Calculated properties

## TiAlLa$_3$Se$_7$ (P6$_3$, #173)
r2SCAN+rVV10 results
density-of-states mass of conduction electrons: 4.0 m0
effective density of states at the conduction band edge at room temperature: 2e+20 cm⁻³
ΔE to next CB (same spin): 0.46 eV
energy offset to the CBM of the other spin channel: 0.36 eV
effective mass of holes: 1.9 m0
DOS effective mass m*$_{DOS}$ (holes): 4.1 m0

## CdKBr$_2$Cl (P2$_1$/m, #11)
r2SCAN+rVV10 results
b-axis hole effective mass: 3.3 m0
hole eff. mass (5° from [10−1]): 4.7 m0
hole eff. mass (3° from [101]): 14 m0

## AgPd$_2$Sc$_2$ (P4/mbm, #127)
DFT (r2SCAN) results
spectral width of the hyperbolic regime: 0.00 eV
mean imaginary dielectric constant ε₂ due to interband transitions at wavelengths of 800 to 2500 nm: 34

## ordered SrTe$_{0.5}$Se$_{0.5}$ (R-3m, #166)
r2SCAN+rVV10 results
bulk modulus B: 41 GPa